{"compound": "α-cristobalite SiO2(101) with 4.9 single silanols per nm²", "system": "Sb atom (in C5H14OSbSiTe; bonded to O and Te, and to O of the surface) of the adsorbed product of the step O-Sb(OEt)2* + Te(SiMe3)2 → O-Sb(OEt)(Te(SiMe3))* + SiMe3(OEt) (earlier: Sb(OEt)3 binds at O-H and loses OEt as EtOH), coverage 0.61 per nm²", "method": "HSE06 ΔSCF on r2SCAN+rVV10 geometries", "remark": "its lab check passed, but had no case like this; its calibration, in a metal, may not carry over; the product may have lower forms; less sure, as electrons probably drifted into a level that the hole pulls down", "core-level Sb 3d5/2 binding energy (from the vacuum level of the adsorbate-free surface, calibrated to one measured line) [eV]": 535.87}